Computed values

gaseous Sn(dmae)2, name: bis(2-dimethylaminoethoxo)tin
functional: PBE0-D3(BJ)//ωB97X-D3(BJ)
remark: not checked against measurements
vertical ionization energy: 7.04 eV
adiabatic ionization energy: 6.70 eV

a-InGaZnO (In:Ga:Zn = 1:2:1), O atom (bonded to 2 Ga and 1 Zn; 3.39 Å from the defect) at an O vacancy (charge +2; the missing O was bonded to 1 In, 1 Ga and 2 Zn; nearest metals Ga at 2.5 Å, In at 2.6 Å, Zn at 2.6 Å, Zn at 3.4 Å and Ga at 3.5 Å)
functional: r2SCAN meta-GGA
remark: not checked against measurements; a learned potential made the glass; without the cell's charged background, about 0.2 eV higher per unit of positive charge; with the core hole its sign may differ
initial-state O 1s binding-energy shift (relative to its element's mean in the defect-free film): 0.82 eV
initial-state O 1s binding-energy shift (relative to the same atom without the defect): 0.10 eV

reaction Ir(C2H4)2(acac)* → Ir(CH3C(O)CC(CH3)O)(C2H4)2* + H* on Ir(111) precovered with 7.4 O per nm², 1.61 nm² cell, acac: acetylacetonate
functional: rev-vdW-DF2
C-H distance in the transition state (breaking bond): 1.89 Å
magnitude of the transition state's imaginary frequency (rigid slab): 511 cm-1
net Bader charge on the adsorbate in the transition state: 0.21 e
zero-point correction to the forward barrier: -0.20 eV

Ga7AlAs8 [F-43m], Ag on Al's site, an ordered alloy, with the pure elements as reservoirs
functional: r²SCAN with HSE06 band edges
remark: not checked against measurements
formation energy with Fermi level in mid gap: 2.55 eV
most stable charge with Fermi level in mid gap: -1 e